{"compound": "amorphous InGaZnO4 (cooled at 3 K/ps)", "system": "O atom (bonded to 1 Ga and 3 Zn; 3.46 Å from the defect) at an O vacancy holding two H (charge +2; as one H on metal and a hydroxyl; the missing O was bonded to 2 In and 1 Zn; nearest metals In at 2.1 Å, Zn at 2.1 Å, In at 2.2 Å, Ga at 2.9 Å and Zn at 3.4 Å)", "method": "DFT (r2SCAN)", "remark": "not checked against measurements; a learned potential made the glass; without the cell's charged background, about 0.2 eV higher per unit of positive charge; with the core hole its sign may differ", "initial-state oxygen 1s core-electron binding energy minus its mean value in the film without defects [eV]": 0.20, "initial-state O 1s core-level binding energy shift relative to the same atom in the defect-free structure [eV]": -0.10}